Computed values

With r2SCAN, we obtain for Cd3Te2Se (Cc) a calculated bandgap of 1.04 eV.

Calculations on YZnPO (R-3m) with HSE06 yield a calculated bandgap of 2.06 eV.